Calculated properties

La2PtZn7 (space group P-4m2) / r²SCAN / heat of formation: -0.47 eV atom⁻¹
Ce2PaS6Tl2 (space group C2/m) / r2SCAN+rVV10 / heat of formation: -1.70 eV atom⁻¹
Ba6Pt2Zn (space group P-31m) / r²SCAN / heat of formation: -0.51 eV atom⁻¹
Ag2BiInS4 (space group Pmn21) / r2SCAN+rVV10 / heat of formation: -0.37 eV atom⁻¹
NaLiNpBr6 (space group P-31c) / r2SCAN+rVV10 / heat of formation: -1.70 eV atom⁻¹
GaIr2Mn2SiTi2 (space group P-4m2) / r²SCAN / heat of formation: -0.64 eV atom⁻¹
CuLaMg2Se4 (space group Cmcm) / r²SCAN / heat of formation: -1.46 eV atom⁻¹
Hf2IrSi2 (space group Immm) / r²SCAN / heat of formation: -1.00 eV atom⁻¹